LaAgO₂ (space group R-3m) was studied in HSE06 hybrid DFT, where its energy of formation equals -2.27 eV per atom.
Within r2SCAN meta-GGA, CaAu (space group Pnma) is found to have an energy of formation of -0.85 eV per atom.
Within r2SCAN+rVV10, Sc₂TeSe₂ (space group Imm2) is found to have an energy of formation of -1.73 eV per atom.
BaLa₃GeN₂ (space group Cmcm) was studied in r2SCAN meta-GGA, where its energy of formation equals -1.08 eV per atom.
Within r2SCAN meta-GGA, MnN (space group Cm) is found to have an energy of formation of -0.57 eV per atom.
Within r2SCAN meta-GGA, CaPbGe (space group Cmcm) is found to have an energy of formation of -0.43 eV per atom.
Ti₂MnRh (space group Fm-3m) was studied in r2SCAN meta-GGA, where its energy of formation equals -0.53 eV per atom.
Hf₂MnCo₅B₂ (space group P4/mbm) was studied in r2SCAN meta-GGA, where its energy of formation equals -0.48 eV per atom.
Within r2SCAN meta-GGA, diamond cubic Si (space group Fd-3m) is found to have an energy of formation of 0.00 eV per atom.
Within r2SCAN meta-GGA, Zr₂CO (space group I4₁/amd) is found to have an energy of formation of -1.93 eV per atom.
Within r2SCAN meta-GGA, Li3Zr12O8N8 (space group R-3m) is found to have an energy of formation of -2.42 eV per atom.
Sr₉Bi₂Te₆ (space group P-3m1) was studied in r2SCAN+rVV10, where its energy of formation equals -1.70 eV per atom.